Simulation summary

## Ni3Al4 (C2/m, monoclinic), +0.5% uniaxial strain along [010]
DFT-PBEsol results
density of states within about 0.2 eV of the Fermi level: 0.498 states/eV per atom

## Ti6AlSiC4 (P-6m2, hexagonal)
DFT-PBE results
lattice constant a: 3.078 Å
lattice constant c: 18.18 Å
density: 4.347 g/cm³
mean distance to the nearest neighbour: 2.221 Å
shortest distance from Al to its first shell of neighbours: 2.896 Å
longest distance from Al to its first shell of neighbours: 3.078 Å
measured: Ti3Si0.5Al0.5C2 (alloy, P63/mmc): density 4.35 g/cm³ (polycrystal, 298 K)